DFT results

SnPtS4 (space group C2/m), 2D form, 4L | DFT-LDA | electron effective mass: 0.47 m_0
Hf4GeSiN8 (space group C2/m) | DFT (PBEsol) | electron effective mass: 0.35 m_0
Bi2Sb2SeTe5 (space group Pm), 2D form, 1L | vdW-DF-cx | electron effective mass: 0.10 m_0
AgAlCl4 (space group C2/m), 2D form, 2L | PBE+D3 | electron effective mass: 0.40 m_0